Simulation summary

When TiVO4 (Pc) (+0.5% uniaxial strain along [001]) is calculated with MACE-MPA-0 (machine-learned potential), the energy difference ΔE with respect to the unstrained lattice is 0.149 meV/atom and the uniaxial stress (tension positive) is 0.941 GPa.
When InGaZnO4 (R3m) (-0.75% biaxial strain in the (0001) plane) is calculated with PET-OMAD-S+D3(BJ) (machine-learned potential), the energy difference ΔE with respect to the unstrained lattice is 1.113 meV/atom and the mean in-plane stress (negative in compression) is -2.111 GPa.
When ordered CdSe₀.₂₅Te₀.₇₅ (P3m1) (+2% (0001) biaxial strain, out-of-plane dimension fixed) is calculated with bond-order (force field), the energy difference ΔE with respect to the unstrained lattice is 7.226 meV/atom and the mean in-plane stress (negative in compression) is 1.733 GPa.
When Sc₅N₄P (I4/m) ((001) plane strained biaxially by +1.5%) is calculated with PET-MAD-S 1.6 (machine-learned potential), the energy difference ΔE with respect to the unstrained lattice is 6.824 meV/atom and the mean in-plane stress (negative in compression) is 5.506 GPa.